{"formula": "hexagonal Mn3Ir", "sg": "P63/mmc", "xc": "DFT (PBE)", "average DOS within approximately ±0.2 eV of the Fermi level [states/eV per atom]": 1.080}
{"formula": "NiCu", "case": "(100) film, about 8 Å thick ({111} on the underlying cubic axes), with Ag for the outermost Cu", "xc": "DFT (PBEsol)", "remark": "doubtful", "average DOS within approximately ±0.2 eV of the Fermi level [states/eV per atom]": 1.112, "maximum local spin moment [Bohr magnetons]": 0.349}
{"formula": "cubic HfRh3", "sg": "Pm-3m", "case": "(111) face, 6.7 Å thick", "xc": "r2SCAN meta-GGA", "average DOS within approximately ±0.2 eV of the Fermi level [states/eV per atom]": 1.011}
{"formula": "AuInSn", "sg": "C2/m", "case": "(110) surface, 10.7 Å film", "xc": "r2SCAN meta-GGA", "average DOS within approximately ±0.2 eV of the Fermi level [states/eV per atom]": 0.416}
{"formula": "monoclinic ordered TiGe0.5Si1.5", "sg": "C2", "case": "(100) face, 8.5 Å thick", "xc": "DFT (PBE)", "average DOS within approximately ±0.2 eV of the Fermi level [states/eV per atom]": 0.487}
{"formula": "vulcanite CuTe", "sg": "Pmmn", "case": "sheet, 1 layer", "xc": "r2SCAN+D3(BJ)", "average DOS within approximately ±0.2 eV of the Fermi level [states/eV per atom]": 0.329}
{"formula": "rhombohedral ZnSnBi2", "sg": "R3m", "xc": "DFT (PBEsol)", "average DOS within approximately ±0.2 eV of the Fermi level [states/eV per atom]": 0.160, "mean Fermi velocity ⟨v_F⟩ [10⁵ m/s]": 6.172}
{"formula": "rhombohedral Li3Ga2", "sg": "R-3m", "case": "(10-11) face, 10.9 Å thick", "xc": "DFT-LDA", "average DOS within approximately ±0.2 eV of the Fermi level [states/eV per atom]": 0.272}